Calculated properties

formula	theory	result
P63mc BeO(11-20) on Fm-3m CaS(100)	r2SCAN+rVV10 with HSE06 band edges	valence band step from CaS to BeO -3.09 eV; conduction band step from CaS to BeO 3.11 eV
La2O2Te(102)/Cs2S3(010) junction, coincidence cell 2	r2SCAN+rVV10 with HSE06 band edges	valence band step from Cs2S3 to La2O2Te 1.15 eV; conduction band step from Cs2S3 to La2O2Te 1.35 eV
P-421m BaSe3(001) on I-4 Cu2ZnSnS4(001)	r2SCAN+rVV10 with HSE06 band edges	valence band step from Cu2ZnSnS4 to BaSe3 -0.844 eV; conduction band step from Cu2ZnSnS4 to BaSe3 -0.316 eV
Cs2O(0001)/ScTaO4(010) junction	r2SCAN+rVV10 with HSE06 band edges	valence band step from ScTaO4 to Cs2O 4.66 eV; conduction band step from ScTaO4 to Cs2O 1.13 eV
LiNbO2(0001)/hexagonal BN(0001) junction	r2SCAN+rVV10 with HSE06 band edges	valence band step from BN to LiNbO2 5.13 eV; conduction band step from BN to LiNbO2 1.97 eV
Fd-3m Bi2Sn2O7(110) on F-43m BP(110)	r2SCAN+rVV10 with HSE06 band edges	valence band step from BP to Bi2Sn2O7 -1.90 eV; conduction band step from BP to Bi2Sn2O7 -0.338 eV
ThCl4(101)/AgInS2(110) junction	r2SCAN+rVV10 with HSE06 band edges	valence band step from AgInS2 to ThCl4 -1.92 eV; conduction band step from AgInS2 to ThCl4 1.70 eV
R3c BaB2O4(11-20) on Fm-3m PbSe(111)	r2SCAN+rVV10 with HSE06 band edges	valence band step from PbSe to BaB2O4 -3.45 eV; conduction band step from PbSe to BaB2O4 2.96 eV
R-3c GaF3(10-14) on Fd-3m Ge(110)	r2SCAN+rVV10 with HSE06 band edges	valence band step from Ge to GaF3 -6.47 eV; conduction band step from Ge to GaF3 0.618 eV
MgNb2O6(100)/Ta3N5(001) junction, coincidence cell 2	r2SCAN+rVV10 with HSE06 band edges	valence band step from Ta3N5 to MgNb2O6 -2.84 eV; conduction band step from Ta3N5 to MgNb2O6 0.106 eV
PbI2(0001)/GaAs(111)B junction	r2SCAN+rVV10 with HSE06 band edges	valence band step from GaAs to PbI2 -2.43 eV; conduction band step from GaAs to PbI2 -1.54 eV
Pnma Mg2SiO4(100) on C2/m Ga2O3(100)	r2SCAN+rVV10 with HSE06 band edges	valence band step from Ga2O3 to Mg2SiO4 0.194 eV; conduction band step from Ga2O3 to Mg2SiO4 2.81 eV